PBE+D3(BJ) run on hexagonal Ca3Ag3AsP2 (P-6, no. 174) (remark: doubtful: it includes the strain energy of another functional's geometry) finished: mixing energy relative to CaAgAs and CaAgP in the P-62m structure = 3.734 meV atom⁻¹